Calculated properties

Pt2Bi3Sb in R-3 | PBEsol | volume: 24.6 Å³ per atom
CrLiSSe in R3m | AM05 | net moment: 0.75 μB per atom
Pb2ZrNbO6 in P4/m | revTPSS (remark: doubtful: it includes the strain energy of another functional's geometry) | energy of formation: -2.19 eV per atom
Ga2InP2Sb in I-4m2, (100)-oriented surface, 8.2 Å slab | PBEsol | ionization potential: 4.70 eV
C40 TaSi2 in P6422, (0001) surface, 4.4 Å film | PBE | surface energy: 2.15 J/m²
Cu2Pt in Immm, (110)-oriented surface, 10.9 Å slab | RPBE | density of states within about 0.2 eV of the Fermi level: 0.414 states/eV per atom
PtNiSi2 in Pmc21, (010) surface, 22.9 Å film | PBE (remark: doubtful: it includes the strain energy of another functional's geometry) | surface energy: 1.96 J/m²
fluorite-type nickel disilicide, (110)-oriented surface, 7.6 Å slab | revPBE | density of states within about 0.2 eV of the Fermi level: 0.256 states/eV per atom
chalcopyrite AGSe, (110)-oriented surface, 8.4 Å slab | r²SCAN | theoretical band gap: 1.79 eV [experiment: bulk AgGaSe2 (chalcopyrite, I-42d): band gap = 1.8 eV (298 K)]
Al3ScO6 in R3 | MACE-MPA-0 (machine-learned potential) | volume: 9.4 Å³ per atom
Ta3Nb in Fm-3m | WC | density of states within about 0.4 eV of the Fermi level: 1.332 states/eV per atom
Cd2V2O7 (cadmium pyrovanadate) in C2/m, (110)-oriented surface, 10.9 Å slab | PBE | electron affinity: 4.54 eV
delafossite AgInO2 in R-3m, (11-20) surface, 4.9 Å film | vdW-DF-cx | ionization potential: 5.12 eV
HfTi2N3 in P-3m1, O substituting for N (site 1 of 4), 4.17% O | PBE | density of states within about 0.4 eV of the Fermi level: 0.387 states/eV per atom
demicheleite-(I) (bismuth sulfoiodide), (010)-oriented surface, 4.2 Å slab | r²SCAN | surface energy: 0.18 J/m²
cubic CsPbBr3 in Pm-3m | PBE | lattice constant a: 6.006 Å | density: 4.445 g/cm³ | mean distance to the nearest neighbour: 3.252 Å | mean distance from Br to its 2 nearest neighbours: 3.003 Å [experiment: a = 5.874 Å (perovskite, high-temperature form); CsPbBr3 (orthorhombic, Pnma): density = 4.86 g/cm³]
NbTaLiAgO6 in R3 | MACE-MPA-0 (machine-learned potential) | volume: 12.0 Å³ per atom
MoW2Ta2 in I4mm | EAM (force field) | shear modulus (Hill average): 106.8 GPa | Young's modulus (Hill average): 279.7 GPa | elastic constant C11: 364.3 GPa | elastic constant C12: 182.5 GPa | elastic constant C13: 182.0 GPa | elastic constant C33: 371.9 GPa
monoclinic hafnia in P2_1/c, (010)-oriented surface, 5.2 Å slab | optB88-vdW (remark: doubtful: it includes the strain energy of another functional's geometry) | surface energy: 2.86 J/m²
Hf2CN in P4/mmm, (110) surface, 4.5 Å film | PET-OMAD-S (machine-learned potential) | surface energy: 1.68 J/m²
AgCo in R-3m, neutral V_Co, 32-atom supercell | PBEsol | mean outward shift of the defect site's first shell of neighbours: 0.039 Å | largest shift of a host atom: 0.201 Å
Ta2NbWAl12 in Pmmm, neutral Al vacancy (site 6 of 6), 32-atom cell, from the pure elements | MACE-MPA-0 (machine-learned potential) | defect formation energy: 2.11 eV
ε-Sn2Au, (100)-oriented surface, 6.9 Å slab | PBEsol | surface energy: 0.70 J/m²
InScO3 in R-3 | SevenNet-l3i5+D3(BJ) (machine-learned potential) | elastic constant C44: 68.78 GPa | Poisson's ratio (Hill average): 0.323 | longitudinal speed of sound in a polycrystal: 6.758 km/s | transverse speed of sound in a polycrystal: 3.456 km/s | elastic Debye temperature: 498.3 K